Simulation summary

crystal & space group & theory & remark & net magnetic moment [μB/atom] \\
\hline
Ta₅Ni₃₅CuIn₅Te₄ & Amm2 & DFT-r2SCAN & - & 0.00 \\
Fe₃NiAl₄ & P4/mmm & DFT-r2SCAN & - & 0.29 \\
AcGe₃ & P6₃/mmc & DFT-r2SCAN & - & 0.00 \\
Sr₃B₂N₄ & Pm-3m & DFT-r2SCAN & - & 0.00 \\
La4Cu3Si3Br & P-6m2 & DFT-r2SCAN & the magnetic order is undecided & 0.11 \\
NaErSiO₄ & Pnma & DFT-HSE06 & 4f moments left out & 0.00 \\
Ag₈ReSb₇Te₁₆ & R-3m & DFT (LDA) & - & 0.00 \\
Ba7Sr16MgFe16N32 & P1 & DFT-r2SCAN & - & 0.00 \\
HgSe & Pm-3n & r2SCAN+rVV10 & - & 0.00 \\
In15Sn16SbO56 & R-3m & DFT-r2SCAN & - & 0.00 \\
Li₂BiTaO₆ & P222₁ & r2SCAN+rVV10 & - & 0.00 \\
Tm6MgS8 & Fm-3m & DFT-r2SCAN & 4f moments left out & 0.00 \\
Al₂Si₃₄C₃₅O & Amm2 & DFT-r2SCAN & - & 0.00 \\
Y2Co3Ga & R-3m & DFT-r2SCAN & - & 0.65 \\
Rh₂₀As₃P₈ & P4/mmm & DFT-r2SCAN & - & 0.00 \\
CsHf₅N₆ & R-3m & DFT-r2SCAN & - & 0.00 \\